First-principles data

Li2CdI4 (C2/m)
functional: evGW0@r2SCAN
calculated VBM–CBM gap: 4.2 eV

yttrium scandium indium nitride YSc$_2$InN$_4$ (P4/mmm), (001) biaxial strain, ε = +1%
functional: HSE
calculated VBM–CBM gap: 1.1 eV

NbCuCo$_4$ intermetallic (F$\bar{4}$3m)
functional: HSEsol
calculated VBM–CBM gap: 0.0 eV

Ga$_2$Al$_2$P$_3$Sb (R3m), same cell size and shape as Ga$_2$Al$_2$P$_3$As
functional: HSE
calculated VBM–CBM gap: 0.6 eV

CsLiSO4 (F-43m)
functional: r2SCANh
calculated VBM–CBM gap: 6.9 eV

barium aluminum telluride Ba$_2$AlTe$_4$ (P2$_1$/m)
functional: r²SCAN
calculated VBM–CBM gap: 0.0 eV

LuRu2 (Fd-3m)
functional: HSE
calculated VBM–CBM gap: 0.0 eV
experiment: LuRu2 (C14, P63/mmc): band gap 0 eV (a metal, no gap)

cesium calcium chloride CsCaCl$_3$ (P4/mbm)
functional: DD-r2SCANH
calculated VBM–CBM gap: 8.8 eV

barium scandium titanium oxide Ba$_2$ScTiO$_6$ (Fm$\bar{3}$m)
functional: HSE
calculated VBM–CBM gap: 0.0 eV

Zn$_2$SSe (R3m), +2% (0001) biaxial strain, out-of-plane dimension fixed
functional: optB88-vdW
calculated VBM–CBM gap: 1.3 eV

W$_2$RuCuAl$_8$ intermetallic (P312)
functional: WC
calculated VBM–CBM gap: 0.0 eV

barium aluminum silicide Ba$_2$Al$_3$Si (P$\bar{6}$m2), same cell size and shape as Ba$_2$Ga$_3$Si
functional: r²SCAN
calculated VBM–CBM gap: 0.0 eV